{"formula": "SiC7", "sg": "P-43m, No. 215", "case": "(001) in-plane biaxial strain of +2.4%, no out-of-plane cell relaxation", "xc": "MEAM (force field)", "remark": "without LO-TO splitting", "top zone-centre optical mode [cm⁻¹]": 1057}
{"formula": "Na2CaSnO4", "sg": "C2/m", "case": "-1.6% biaxial strain in the (010) plane", "xc": "DFT-PBEsol", "longest O–neighbour distance in the first coordination sphere [Å]": 2.539, "strain component in the direction normal to (010) [%]": 0.695}